Calculated properties

formula & case & functional & remark & result \\
\hline
thermal ALD of Rh on Rh(111) from Rh(cod)Cp, then H2 & doses: 10 Pa for 2 s then 100 Pa for 10 s, with 5 s purges, cod: 1,5-cyclooctadiene & a mean-field microkinetic model on rev-vdW-DF2 (worse than guessing on published processes) & this model missed its lab check; the model has no sink for the precursor's carbon, so any that stays limits growth; self-limited growth & net Rh GPC at 300 °C 1.3 atoms/nm²; net Rh GPC at 400 °C 1.3 atoms/nm² \\
thermally driven atomic layer deposition of RhSi on RhSi(011) (MnP prototype, b < a < c, Si termination) with the [RhCl(PF3)2]2 half-cycle followed by the SiH3CH3 half-cycle & doses: 10 Pa for 2 s then 100 Pa for 10 s, with 5 s purges & a mean-field microkinetic model on optB88-vdW//rev-vdW-DF2 (worse than guessing on published processes) & this model missed its lab check; growth from the precursor alone may be false; some by-products' volatility is assumed; saturation is unsure, as dense layers rebuild the surface; self-limited growth, with solid C favoured; the amount may depend on the film's assumed reach & net Rh GPC at 300 °C 6.0 atoms/nm²; net Si GPC at 300 °C 8.0 atoms/nm² \\